Relaxed structures from a DFT study of N on As's site at the perfect screw dislocation in GaAs (F-43m)

They can include metastable forms and reference structures, such as a clean host or a free molecule. Learned potentials proposed many of the starting structures, and made any amorphous part.

The defect in the dipole's cell (As287Ga288N), relaxed in r2SCAN:
576
Lattice="21.2493 -19.6576 2.0034 20.655 19.6576 -2.0062 0 0 16.0337" pbc="T T T"
Ga 30.115 10.234 -0.97
As 27.782 9.469 -0.754
Ga 13.838 6.885 -0.675
As 13.837 9.34 -0.743
As 25.467 6.183 -0.562
Ga 16.151 10.178 -0.594
Ga 23.125 10.265 -0.566
As 16.151 12.635 -0.559
Ga 25.429 13.566 -0.592
As 18.511 6.123 -0.503
Ga 20.822 6.966 -0.485
As 20.81 9.423 -0.527
As 23.114 12.723 -0.505
Ga 18.46 13.48 -0.471
Ga 18.542 3.669 -0.36
As 18.437 15.936 -0.325
Ga 20.737 16.796 -0.296
Ga 40.731 0.42 0.022
As 20.659 19.248 -0.034
Ga 5.787 0.49 0.11
Ga 29.986 0.543 0.3
As 25.67 -3.702 0.385
Ga 14.126 -2.958 0.38
As 5.685 2.929 0.383
Ga 35.989 3.616 0.426
Ga 27.988 -2.838 0.471
As 33.68 2.737 0.6
Ga 8.002 3.697 0.619
As 11.856 -3.884 0.692
As 8.003 6.163 0.732
As 30.393 -6.951 0.84
Ga 11.816 -6.299 0.773
Ga 31.29 6.955 0.906
As 10.322 9.398 0.984
As 31.302 9.413 0.985
As 9.463 -6.968 1.12
Ga 10.324 6.937 1.063
Ga 32.703 -6.151 1.202
As 28.943 6.254 1.217
Ga 12.656 10.17 1.213
As 32.692 -3.665 1.296
As 12.728 2.782 1.331
Ga 28.951 3.831 1.294
Ga 26.62 10.285 1.295
As 15.017 6.087 1.376
As 17.322 9.379 1.428
As 24.299 9.458 1.423
As 26.616 12.749 1.364
Ga 14.976 13.448 1.432
Ga 7.04 -2.763 1.527
Ga 15.033 3.627 1.521
As 21.992 6.157 1.527
Ga 17.332 6.921 1.478
Ga 24.304 7.001 1.451
Ga 19.636 10.22 1.478
As 19.623 12.676 1.528
Ga 21.933 13.522 1.523
As 4.736 -3.629 1.583
Ga 35.026 -2.926 1.586
As 26.663 2.904 1.579
As 10.713 -0.568 1.659
As 19.712 2.848 1.682
Ga 22.014 3.699 1.667
As 21.896 15.977 1.68
As 34.888 -0.481 1.905
Ga 12.948 0.366 1.917
Ga 26.605 0.434 1.898
As 17.508 -0.465 2.022
As 24.339 -0.403 1.98
Ga 19.798 0.4 1.969
Ga 37.215 0.379 2.006
Ga 2.272 0.479 1.989
As 6.955 -0.328 2.094
Ga 20.122 -9.565 2.18
As 20.007 -16.784 2.291
Ga 22.286 -15.879 2.268
As 22.196 -3.698 2.282
Ga 17.578 -2.919 2.271
Ga 24.495 -2.844 2.322
As 22.25 -13.397 2.393
As 19.958 -7.076 2.383
Ga 22.227 -6.149 2.43
As 15.274 -3.758 2.4
As 37.169 2.819 2.386
Ga 4.527 3.743 2.401
Ga 17.631 -12.733 2.478
Ga 24.582 -12.647 2.522
As 17.728 -10.286 2.482
As 24.486 -10.202 2.485
Ga 15.288 -6.212 2.53
As 15.318 -13.579 2.588
Ga 26.831 -9.363 2.643
As 26.887 -6.913 2.601
As 29.255 -3.637 2.61
Ga 10.614 -2.914 2.612
As 9.174 3.014 2.721
Ga 32.481 3.639 2.74
Ga 12.979 -9.478 2.761
As 12.976 -7.029 2.772
Ga 29.224 -6.106 2.782
As 32.485 6.105 2.834
Ga 30.026 0.605 2.905
Ga 30.121 10.249 3.041
Ga 9.075 0.609 3.066
As 11.519 6.107 3.137
As 33.913 -7.036 3.201
Ga 8.291 -6.097 3.189
Ga 11.524 3.639 3.23
As 30.131 3.01 3.25
Ga 13.839 6.913 3.338
Ga 27.784 7.012 3.277
As 13.825 9.376 3.27
As 27.79 9.469 3.271
As 8.315 -3.626 3.361
Ga 31.556 -2.918 3.36
As 25.469 6.189 3.449
Ga 16.147 10.188 3.415
Ga 23.123 10.258 3.444
Ga 25.425 13.561 3.408
As 18.504 6.112 3.506
Ga 20.816 6.958 3.521
As 20.808 9.416 3.481
As 16.14 12.645 3.45
As 23.112 12.715 3.501
Ga 18.452 13.485 3.54
As 36.217 -3.755 3.57
Ga 3.538 -2.813 3.643
As 16.221 2.803 3.586
Ga 25.489 3.733 3.566
Ga 38.518 -2.903 3.698
As 23.186 2.885 3.689
Ga 18.53 3.654 3.651
As 18.422 15.941 3.688
Ga 20.723 16.797 3.719
As 38.453 -0.451 3.947
As 27.908 -0.335 3.879
As 3.377 -0.367 3.978
As 20.961 -0.433 3.996
Ga 16.27 0.361 3.965
Ga 23.238 0.434 3.967
Ga 40.744 0.409 4.001
As 20.633 19.246 3.994
As 13.94 -0.488 4.068
Ga 5.65 0.448 4.073
Ga 33.895 0.367 4.056
As 23.461 -16.718 4.258
Ga 18.824 -15.986 4.33
As 18.755 -3.778 4.27
Ga 21.039 -2.884 4.258
As 31.661 -0.571 4.313
As 21.105 -10.237 4.397
Ga 18.79 -6.25 4.403
As 25.687 -3.642 4.39
Ga 14.083 -2.933 4.386
Ga 27.988 -2.771 4.447
As 5.702 2.916 4.39
As 18.805 -13.533 4.466
As 25.754 -13.464 4.525
Ga 21.121 -12.684 4.454
Ga 16.531 -9.482 4.525
Ga 23.413 -9.414 4.527
As 16.467 -7.034 4.515
As 23.404 -6.951 4.465
Ga 35.984 3.632 4.455
Ga 14.155 -12.76 4.638
Ga 25.713 -6.102 4.564
As 33.68 2.784 4.643
Ga 28.066 -12.648 4.695
As 14.196 -10.31 4.692
As 28.032 -10.197 4.681
As 11.748 -3.664 4.678
Ga 7.992 3.838 4.676
Ga 11.766 -6.149 4.772
As 7.981 6.26 4.754
Ga 30.37 -9.424 4.925
As 30.399 -6.97 4.85
Ga 31.29 6.94 4.905
As 10.32 9.414 4.988
As 31.312 9.401 4.979
As 9.456 -6.944 5.136
Ga 10.327 6.956 5.069
Ga 32.754 -6.302 5.199
As 28.968 6.165 5.237
As 32.799 -3.886 5.279
Ga 12.651 10.181 5.252
Ga 26.611 10.294 5.301
As 12.72 2.731 5.37
Ga 28.96 3.698 5.352
As 15.011 6.068 5.381
As 17.317 9.374 5.434
As 24.297 9.453 5.433
As 26.602 12.748 5.375
Ga 7.059 -2.805 5.502
Ga 15.03 3.6 5.538
As 21.987 6.156 5.534
Ga 17.326 6.914 5.486
Ga 24.299 6.995 5.461
Ga 19.634 10.217 5.485
As 19.627 12.676 5.532
Ga 14.975 13.445 5.454
Ga 21.939 13.524 5.53
As 4.74 -3.64 5.582
Ga 35.069 -2.958 5.592
As 26.644 2.925 5.588
Ga 9.038 0.558 5.674
As 19.712 2.845 5.686
Ga 22.014 3.701 5.67
As 21.908 15.981 5.683
As 35.136 -0.507 5.934
Ga 19.783 0.393 5.944
Ga 26.742 0.485 5.862
As 17.508 -0.488 5.962
As 6.827 -0.384 6.024
As 24.439 -0.38 5.987
Ga 37.378 0.377 6.019
Ga 2.272 0.45 6.047
Ga 12.853 0.324 6.131
As 20.005 -16.802 6.294
Ga 22.304 -15.946 6.305
As 22.212 -3.686 6.3
Ga 17.578 -2.944 6.252
Ga 24.513 -2.823 6.34
As 22.282 -13.494 6.45
As 19.939 -6.992 6.447
As 15.271 -3.774 6.378
As 37.195 2.812 6.388
Ga 4.526 3.733 6.388
Ga 17.636 -12.74 6.498
Ga 24.594 -12.66 6.526
As 17.639 -10.284 6.548
Ga 19.945 -9.443 6.455
Ga 15.292 -6.227 6.527
Ga 22.248 -6.142 6.45
As 15.321 -13.569 6.61
As 24.581 -10.208 6.552
As 26.894 -6.929 6.605
As 29.22 -3.653 6.589
Ga 12.995 -9.487 6.72
Ga 26.897 -9.386 6.679
As 12.972 -7.033 6.715
As 9.164 2.873 6.653
Ga 29.212 -6.111 6.782
Ga 10.613 -3.016 6.825
Ga 32.435 3.644 6.785
As 31.646 -0.592 6.907
As 32.466 6.108 6.851
Ga 30.131 10.233 7.047
As 10.696 -0.59 7.083
As 11.501 6.102 7.14
Ga 8.273 -6.106 7.21
Ga 31.558 -3.018 7.165
Ga 11.476 3.638 7.204
As 33.906 -7.024 7.27
As 30.126 2.873 7.337
Ga 13.835 6.886 7.342
Ga 27.779 7.023 7.251
As 13.828 9.341 7.276
As 27.792 9.471 7.262
As 8.273 -3.648 7.401
Ga 16.145 10.177 7.424
Ga 25.43 13.564 7.424
As 18.51 6.119 7.514
As 25.47 6.185 7.455
Ga 20.821 6.964 7.531
As 20.81 9.421 7.49
Ga 23.125 10.263 7.451
As 16.148 12.634 7.46
As 23.114 12.722 7.512
Ga 18.458 13.478 7.547
As 36.211 -3.76 7.608
As 16.247 2.798 7.6
Ga 25.485 3.729 7.602
Ga 38.51 -2.906 7.722
Ga 3.555 -2.812 7.653
As 23.179 2.889 7.695
Ga 18.542 3.665 7.657
As 18.437 15.934 7.695
Ga 20.736 16.792 7.724
Ga 33.802 0.328 7.857
Ga 23.23 0.437 7.941
As 38.448 -0.459 8.02
As 3.476 -0.365 8.009
As 20.936 -0.424 7.99
As 27.785 -0.387 7.965
Ga 16.438 0.355 7.967
Ga 40.728 0.407 8.043
As 20.659 19.244 7.989
As 14.191 -0.515 8.054
Ga 5.784 0.488 8.129
As 23.468 -16.758 8.296
Ga 18.837 -15.987 8.337
As 18.733 -3.737 8.296
Ga 21.03 -2.874 8.265
Ga 29.993 0.557 8.317
Ga 18.762 -6.192 8.447
As 25.699 -3.657 8.403
Ga 14.133 -2.966 8.396
As 5.68 2.927 8.404
Ga 35.981 3.608 8.448
As 18.81 -13.537 8.481
As 25.76 -13.47 8.539
Ga 21.116 -12.689 8.464
As 21.103 -10.238 8.505
Ga 23.414 -9.403 8.542
As 16.451 -7.022 8.537
As 23.411 -6.949 8.483
Ga 28.011 -2.809 8.489
Ga 16.465 -9.476 8.573
Ga 25.723 -6.111 8.571
As 33.674 2.734 8.62
Ga 7.997 3.698 8.638
Ga 14.139 -12.75 8.654
Ga 28.066 -12.63 8.743
As 14.144 -10.287 8.721
As 28.065 -10.181 8.733
As 11.861 -3.887 8.707
Ga 11.825 -6.303 8.789
As 8 6.165 8.754
Ga 30.398 -9.412 8.95
As 30.397 -6.947 8.857
Ga 31.295 6.958 8.924
As 10.31 9.4 9.012
As 31.319 9.415 9.006
As 9.47 -6.968 9.136
Ga 10.321 6.938 9.082
Ga 32.705 -6.147 9.219
As 28.947 6.258 9.235
Ga 12.647 10.171 9.234
As 32.694 -3.662 9.313
As 12.728 2.78 9.346
Ga 28.954 3.836 9.312
Ga 26.623 10.283 9.309
As 15.016 6.084 9.391
As 17.319 9.377 9.445
As 24.301 9.457 9.439
As 26.619 12.746 9.38
Ga 14.974 13.451 9.45
Ga 7.041 -2.764 9.544
Ga 15.034 3.623 9.534
As 21.993 6.156 9.544
Ga 17.33 6.92 9.494
Ga 24.305 7 9.467
Ga 19.633 10.218 9.494
As 19.622 12.675 9.545
Ga 21.933 13.519 9.541
As 4.737 -3.632 9.601
Ga 35.028 -2.924 9.603
As 26.665 2.909 9.597
As 10.714 -0.571 9.675
As 19.713 2.846 9.699
Ga 22.015 3.698 9.684
As 21.897 15.973 9.699
As 34.888 -0.48 9.923
Ga 12.95 0.363 9.932
Ga 26.607 0.44 9.916
As 17.512 -0.476 10.043
As 24.341 -0.397 10
Ga 19.798 0.397 9.986
Ga 37.215 0.379 10.023
Ga 2.273 0.468 10.031
As 6.956 -0.329 10.111
As 20.005 -16.801 10.311
Ga 22.306 -15.943 10.325
As 22.199 -3.696 10.304
Ga 17.587 -2.934 10.302
Ga 24.497 -2.837 10.341
As 15.279 -3.762 10.422
As 37.17 2.819 10.404
Ga 4.525 3.736 10.426
As 22.28 -13.491 10.462
Ga 17.632 -12.75 10.514
Ga 24.591 -12.66 10.533
As 19.934 -7 10.465
Ga 22.24 -6.149 10.466
As 15.314 -13.585 10.609
As 17.633 -10.292 10.565
As 24.582 -10.203 10.563
Ga 19.941 -9.45 10.555
As 26.904 -6.906 10.623
Ga 15.296 -6.215 10.559
As 29.265 -3.628 10.629
Ga 10.616 -2.917 10.627
Ga 26.893 -9.361 10.7
As 9.174 3.012 10.737
Ga 13.004 -9.479 10.79
As 12.983 -7.03 10.793
Ga 29.234 -6.098 10.803
Ga 32.481 3.64 10.761
Ga 30.029 0.607 10.924
As 32.485 6.107 10.854
Ga 9.076 0.607 11.082
Ga 30.122 10.249 11.057
As 33.911 -7.033 11.219
Ga 8.294 -6.099 11.204
Ga 11.525 3.638 11.245
As 11.519 6.106 11.154
As 30.132 3.013 11.27
Ga 27.784 7.013 11.294
As 13.823 9.376 11.287
As 27.79 9.469 11.288
As 8.317 -3.628 11.377
Ga 31.562 -2.912 11.38
Ga 13.839 6.912 11.353
Ga 16.145 10.189 11.431
Ga 25.427 13.555 11.425
As 18.504 6.111 11.521
As 25.469 6.189 11.466
Ga 20.816 6.958 11.537
As 20.808 9.415 11.496
Ga 23.123 10.256 11.459
As 16.14 12.647 11.467
As 23.113 12.713 11.517
As 36.218 -3.75 11.589
As 16.221 2.802 11.6
Ga 25.489 3.733 11.585
Ga 18.452 13.487 11.556
Ga 38.52 -2.897 11.716
Ga 3.541 -2.823 11.664
As 23.186 2.886 11.707
Ga 18.531 3.654 11.666
As 18.423 15.945 11.706
Ga 20.724 16.799 11.736
As 27.91 -0.334 11.897
As 3.383 -0.381 12.007
As 20.96 -0.431 12.015
As 38.456 -0.442 11.967
Ga 16.27 0.362 11.98
Ga 23.237 0.435 11.987
Ga 40.748 0.418 12.021
As 20.634 19.25 12.011
As 13.94 -0.489 12.084
Ga 5.653 0.445 12.093
Ga 33.898 0.373 12.075
As 23.461 -16.732 12.327
Ga 18.824 -15.986 12.344
As 18.754 -3.775 12.327
Ga 21.037 -2.882 12.281
As 31.665 -0.566 12.335
As 25.687 -3.642 12.408
Ga 14.083 -2.933 12.405
As 5.706 2.913 12.412
As 18.806 -13.534 12.5
As 25.751 -13.471 12.547
Ga 21.124 -12.687 12.48
As 23.403 -6.95 12.498
Ga 18.792 -6.247 12.494
Ga 27.988 -2.771 12.464
Ga 35.988 3.639 12.474
As 21.102 -10.242 12.613
Ga 16.531 -9.478 12.616
Ga 23.409 -9.413 12.554
As 16.468 -7.03 12.556
Ga 25.713 -6.103 12.579
Ga 14.156 -12.758 12.661
Ga 28.062 -12.652 12.72
As 14.198 -10.308 12.749
As 11.748 -3.665 12.694
As 33.684 2.788 12.662
Ga 7.996 3.833 12.696
As 28.023 -10.201 12.75
Ga 11.767 -6.149 12.791
As 7.981 6.254 12.775
As 30.399 -6.971 12.873
Ga 31.286 6.939 12.924
Ga 30.364 -9.426 12.966
As 10.323 9.41 13.014
As 31.3 9.401 13.003
Ga 10.327 6.952 13.088
As 9.457 -6.945 13.153
Ga 32.754 -6.298 13.219
As 32.804 -3.881 13.299
As 28.964 6.163 13.256
Ga 12.654 10.181 13.272
Ga 26.608 10.293 13.317
As 12.721 2.731 13.385
Ga 28.957 3.696 13.371
As 15.012 6.069 13.396
As 17.32 9.375 13.448
As 24.294 9.453 13.449
As 26.601 12.746 13.392
Ga 7.061 -2.807 13.517
Ga 17.327 6.915 13.501
Ga 24.298 6.995 13.478
Ga 19.636 10.218 13.5
As 19.628 12.677 13.548
Ga 14.976 13.448 13.471
Ga 21.94 13.525 13.545
As 4.744 -3.647 13.6
Ga 35.075 -2.945 13.611
As 26.641 2.92 13.607
Ga 15.031 3.602 13.552
As 21.987 6.158 13.551
Ga 9.041 0.555 13.689
As 19.711 2.848 13.703
Ga 22.014 3.703 13.687
As 21.909 15.983 13.698
Ga 26.739 0.478 13.88
As 17.502 -0.472 13.984
As 35.149 -0.488 13.952
As 6.832 -0.386 14.042
As 24.436 -0.387 14.005
Ga 19.781 0.398 13.962
Ga 37.393 0.409 14.037
Ga 12.854 0.325 14.147
Ga 2.27 0.458 14.062
As 20.007 -16.786 14.314
As 22.206 -3.691 14.32
Ga 17.567 -2.921 14.281
Ga 22.285 -15.891 14.36
As 15.266 -3.767 14.4
Ga 24.506 -2.833 14.359
As 37.229 2.855 14.403
Ga 4.53 3.743 14.405
As 22.247 -13.407 14.527
Ga 17.631 -12.727 14.534
Ga 24.579 -12.656 14.537
As 19.965 -7.083 14.529
Ga 22.23 -6.146 14.485
As 15.321 -13.565 14.631
As 17.717 -10.28 14.628
As 24.481 -10.212 14.621
As 26.879 -6.938 14.624
Ga 15.286 -6.22 14.558
As 29.215 -3.661 14.606
Ga 26.83 -9.39 14.734
As 12.966 -7.03 14.738
As 9.169 2.869 14.67
Ga 20.118 -9.571 14.83
Ga 12.977 -9.484 14.751
Ga 29.204 -6.119 14.802
Ga 10.612 -3.016 14.841
Ga 32.432 3.64 14.802
As 31.65 -0.595 14.926
As 32.461 6.105 14.868
As 10.698 -0.591 15.099
Ga 8.271 -6.106 15.226
Ga 31.554 -3.021 15.183
Ga 11.48 3.636 15.221
As 11.505 6.099 15.156
As 33.907 -7.023 15.288
Ga 27.775 7.022 15.268
As 8.273 -3.649 15.418
As 30.122 2.864 15.354
As 36.212 -3.755 15.625
As 16.245 2.809 15.617
Ga 25.483 3.727 15.619
Ga 38.511 -2.898 15.738
Ga 3.557 -2.812 15.665
As 23.177 2.887 15.712
Ga 33.805 0.331 15.874
As 3.48 -0.364 16.016
As 20.934 -0.422 16.006
As 27.775 -0.409 15.983
As 38.451 -0.448 16.035
Ga 16.432 0.37 15.984
Ga 23.228 0.436 15.958
As 14.189 -0.508 16.072
As 23.469 -16.743 16.313
As 18.727 -3.731 16.31
Ga 21.025 -2.871 16.281
Ga 18.88 -15.92 16.354
As 18.873 -13.44 16.5
Ga 21.115 -12.308 16.494
N 21.102 -10.242 16.521
Ga 23.049 -9.536 16.544
As 23.341 -7.044 16.496
Ga 18.77 -6.184 16.46
As 25.749 -13.463 16.556
Ga 16.46 -9.487 16.592
As 16.454 -7.025 16.554
Ga 25.673 -6.174 16.586
Ga 14.133 -12.748 16.672
As 14.136 -10.286 16.741
As 28.052 -10.188 16.749
Ga 28.058 -12.637 16.759
Ga 30.39 -9.414 16.968
